DFT results

Task: estimate the r2SCAN+rVV10 result for MnGeTe4 (C2/m).
Answer: DOS near EF (about ±0.2 eV) 0.510 states/eV per atom, degree of spin polarisation around EF 18.54 %, polycrystalline shear modulus in the Voigt-Reuss-Hill approximation 14.18 GPa, aggregate Young's modulus Y (VRH) 38.39 GPa, largest atomic spin magnetic moment 3.571 μ_B and ν (Hill average) 0.354